First-principles data

r²SCAN+rVV10 predicts that CaLa2Te4 (space group I-42d) has an E_f of -1.9 eV atom⁻¹.

r²SCAN+U gives Ba2Fe2O5 (space group P4/mmm) an E_f of -2.3 eV atom⁻¹.

r2SCAN gives ScTi4N5 (space group I4/m) an E_f of -2.0 eV atom⁻¹.

r2SCAN gives Ta4Ru (space group R-3m) an E_f of -0.2 eV atom⁻¹.

r2SCAN gives Ti6SiN4 (space group Cmcm) an E_f of -1.6 eV atom⁻¹.

r2SCAN gives Cs6KPt (space group C2/c) an E_f of 0.0 eV atom⁻¹.

r²SCAN+rVV10 predicts that Ca2Sb2Te5 (space group P-3m1) has an E_f of -0.9 eV atom⁻¹.

r2SCAN gives CsYZnTe3 (space group Cmcm) an E_f of -1.3 eV atom⁻¹.